When the reaction Si-O + H2 → Si-H + H-O of one molecule with one Si-O bond in amorphous organosilicate dielectric (SiCOH) containing one -CH3 group per silicon atom (simulated as Si22C22O33H66) (mean over 3 typical bonds) is calculated with r²SCAN on r²SCAN+rVV10 geometries (remark: the same calculation in r2SCAN+rVV10 missed its lab check on reaction energies; the glass is a bond-switching model), the reaction energy (from the free gas and the empty glass, negative if favourable) is 1.30 eV.
We ran r²SCAN+rVV10//rev-vdW-DF2 on the elementary step CNH2* → NH2* + C* on IrAl(110) with mixed Al/Ir termination (remark: not checked against measurements) and found that its reaction energy (each species adsorbed separately) is 0.88 eV.
We ran rev-vdW-DF2 on CH2OH* → HCHO* + H* on Ru(0001) (remark: not checked against measurements) and found that its reaction energy (each species adsorbed separately) is -0.46 eV.
When the reaction ring-C6* → chain-C6* on Al-terminated θ-CuAl2(001) (chain-C6: a chain of bare carbon atoms, ring-C6: a ring of bare carbon atoms) is calculated with rev-vdW-DF2 (remark: not checked against measurements; the surface itself rearranges), the reaction energy (each species adsorbed separately) is -0.87 eV.